DFT results

K₆F₄BrCl in C2/m | r2SCAN | mean interatomic distance between bromine and its 8 nearest neighbouring atoms 3.378 Å | mean interatomic distance between chlorine and its 8 nearest neighbouring atoms 3.364 Å